First-principles data

compound  symmetry  system  method  result
orthorhombic Mg-Co-Ga compound MgCo2Ga5  #58  -  DFT-PBE  net moment 0.00 μB/atom
orthorhombic Ti-Ag-Au compound Ti2AgAu  #25  no spin  DFT-r2SCAN  shear modulus 47 GPa; Young's modulus 126 GPa